Computed values

V_S⁰ in ordered MoS₀.₅Se₁.₅ (P3m1, trigonal) (24-atom cell, from the pure elements) was studied in r2SCAN+D3(BJ), where its formation energy equals 3.7 eV. Within MACE-MPA-0 (machine-learned potential), V_Ga⁰ (site 3 of 3) in Ga₅InP₆ (P2, monoclinic) (24-atom cell, from the pure elements) is found to have a formation energy of 2.7 eV. Within PET-OMat-S (machine-learned potential), a neutral Ga-on-P antisite in In2GaPSb2 (P3m1) (24-atom cell, from the pure elements) is found to have a formation energy of 1.3 eV. Within DFT-PBEsol, V_S⁰ (next to 1 Cd and 5 Pb) in SnCdPb₆S₈ (P2/m, monoclinic) (32-atom cell, from the pure elements) is found to have a formation energy of 2.1 eV. V_In⁰ (site 3 of 4) in ordered In₀.₅Ga₀.₅P₀.₂₅Sb₀.₇₅ (Cm, monoclinic) (48-atom cell, from the pure elements) was studied in DFT (LDA) (remark: doubtful: it includes the strain energy of another functional's geometry), where its formation energy equals 1.8 eV. Within DFT-PBEsol, Vac_O⁰ (site 6 of 6) in V₂Gd₅O₁₂ (C2, monoclinic) (38-atom cell, from the pure elements) is found to have a formation energy of 4.4 eV. Within DFT-PBEsol, Zn_Cu⁰ in ZnCuHf (P6̄m2, hexagonal) (36-atom cell, from the pure elements) is found to have a formation energy of -0.1 eV. V_Nb⁰ (next to 6 N) in Nb₄Ta₂CN₅ (C2/m, monoclinic) (36-atom cell, from the pure elements) was studied in DFT-r2SCAN, where its formation energy equals 2.2 eV. A neutral O vacancy (site 5 of 7) in MgZn6O7 (R3m) (42-atom cell, from the pure elements) was studied in SOGGA (remark: doubtful: it includes the strain energy of another functional's geometry), where its formation energy equals 3.7 eV. Within DFT-PBEsol, a neutral Te vacancy (site 5 of 7) in MgCd3Hg3Te7 (Cm) (42-atom cell, from the pure elements) is found to have a formation energy of 2.3 eV. Within r2SCAN+D3(BJ)-ATM+SOC, a neutral As vacancy (site 2 of 3) in La8As5S3 (R-3m) (32-atom cell, from the pure elements) (remark: doubtful: it includes the strain energy of another functional's geometry) is found to have a formation energy of 4.4 eV. Within PET-OMat-S+D3(BJ) (machine-learned potential), a neutral Os-on-I antisite (site 4 of 5) in La6OsI10 (P-1) (34-atom cell, from the pure elements) is found to have a formation energy of 5.3 eV. Within r2SCAN+D3(BJ), V_S⁰ (next to 4 Zn) in ordered Cd₀.₂Zn₀.₈S₀.₄Te₀.₆ (Cm, monoclinic) (30-atom cell, from the pure elements) is found to have a formation energy of 3.5 eV. V_Sn⁰ in SnPd₂BaSb (P4/nmm, tetragonal) (30-atom cell, from the pure elements) was studied in DFT-PBEsol, where its formation energy equals 2.2 eV. V_Si⁰ (site 4 of 9) in ordered Ge₀.₄₃₇₅Si₀.₅₆₂₅ (Cm, monoclinic) (48-atom cell, Ge-rich) was studied in DFT-PBEsol (remark: doubtful: it relaxed to a cell whose proportions differ from the given one's by over 8%), where its formation energy equals 3.2 eV. Within DFT-PBEsol, a neutral Cu-on-Ru antisite (site 2 of 2) in Ru2IrCuAl4 (P4/mmm) (32-atom cell, from the pure elements) is found to have a formation energy of 1.4 eV. Within PET-OMat-S (machine-learned potential), V_Sc⁰ (14-fold site) in Ga₂NiSc₆ (P6̄2m, hexagonal) (27-atom cell, from the pure elements) is found to have a formation energy of 1.6 eV. Hfᵢ⁰ in HfLa₂O₅ (C2/c, monoclinic) (48-atom cell, from the pure elements) was studied in DFT-PBEsol, where its formation energy equals 3.7 eV. Within PET-MAD-S 1.6 (machine-learned potential), a neutral Al-on-Sb antisite (site 5 of 6) in Ga6AlAsSb6 (R3m) (42-atom cell, from the pure elements) is found to have a formation energy of 1.7 eV. V_Pd⁰ in CuPd₃Ba₈ (R3̄m, rhombohedral) (24-atom cell, from the pure elements) was studied in DFT-PBEsol, where its formation energy equals 1.1 eV. Within MACE-MPA-0+D3(BJ) (machine-learned potential), V_Sb⁰ (site 1 of 3) in ordered InP₀.₅Sb₀.₅ (P3m1, trigonal) (36-atom cell, from the pure elements) is found to have a formation energy of 1.0 eV. V_P⁰ in potassium difluorophosphate (KPO₂F₂) (Pnma, orthorhombic) (24-atom cell, from the pure elements) was studied in DFT-PBEsol, where its formation energy equals 10.3 eV. V_N⁰ in HgMnC₄N₄S₄ (P1, triclinic) (28-atom cell, from the pure elements) was studied in DFT-HSE06 (remark: doubtful: it includes the strain energy of another functional's geometry), where its formation energy equals 3.7 eV. Within SevenNet-l3i5 (machine-learned potential), V_Ba⁰ (9-fold site) in Sc₃Ba₄O₁₀ (I4/mmm, tetragonal) (34-atom cell, from the pure elements) is found to have a formation energy of 7.9 eV. Within PET-OMat-S (machine-learned potential), a neutral As interstitial in GaAl3As4 (Cm) (32-atom cell, from the pure elements) is found to have a formation energy of 3.2 eV. A neutral Ta vacancy (site 3 of 3) in Ta3V4Sn (P4/mmm) (32-atom cell, from the pure elements) was studied in SevenNet-l3i5 (machine-learned potential), where its formation energy equals 2.4 eV. Within DFT-PBEsol, V_Y⁰ in Pt₂YSrP₂ (P3̄m1, trigonal) (24-atom cell, from the pure elements) is found to have a formation energy of 5.3 eV. A neutral O vacancy (site 4 of 6) in a sheet of HBiSe2O6 (30-atom cell, from the pure elements) was studied in DFT-r2SCAN, where its formation energy equals 2.4 eV. Within MACE-MPA-0 (machine-learned potential), Oᵢ⁰ in sodium aurate (NaAuO₂) (P2₁/m, monoclinic) (32-atom cell, from the pure elements) is found to have a formation energy of 0.9 eV. A neutral Ba vacancy (next to 12 Ba and 2 Mg) in Ba8Mg (I4/mmm) (27-atom cell, Mg-rich) was studied in PET-OMat-S (machine-learned potential), where its formation energy equals 0.8 eV. V_Sr⁰ (next to 12 Al, 3 Ca and 1 Sr) in ordered Sr₀.₇₅Ca₀.₂₅Al₂ (Cm, monoclinic) (36-atom cell, from the pure elements) was studied in DFT-HSE06 (remark: doubtful: it includes the strain energy of another functional's geometry), where its formation energy equals 1.9 eV. Within SevenNet-l3i5 (machine-learned potential), a neutral Sr vacancy in Sr2Nb2O7 (C2/m) (33-atom cell, from the pure elements) is found to have a formation energy of 9.3 eV.